vdW-DF2 run on MoW3Pt4 (Fmm2) finished: density of states within about 0.4 eV of the Fermi level = 0.729 states/eV per atom, energy of mixing from MoPt and WPt in the Pmma structure = -2.264 meV/atom
DFT (LDA) run on V2MoIr (Fm-3m), Pt substituting for Ir, 1 in 8 (remark: doubtful: it includes the strain energy of another functional's geometry) finished: substitution energy = 0.32 eV
DFT-PBEsol run on La2Rh2Bi, film, in (100) orientation,, with a thickness of about 8 Å, orientation given in the ordered crystal's own axes (remark: doubtful) finished: density of states within about 0.2 eV of the Fermi level = 0.413 states/eV per atom
DFT-r2SCAN run on WPd7Pt (Imm2) finished: mean distance from Pd to its 12 nearest neighbours = 2.770 Å